First-principles data

When a beryllium-for-hafnium substitution (Be_Hf) in baddeleyite-type HfO2 (net magnetization 1 μB (q = -1), 0 μB (q = -2)) is calculated with DD-r2SCAN (remark: it has rearranged away from the named sites; one charge is never the lowest (negative U); the host also self-traps holes; such values missed their lab check), the vertical optical ionization energy, hole to the valence band, initial charge state -1 is 2.93 eV.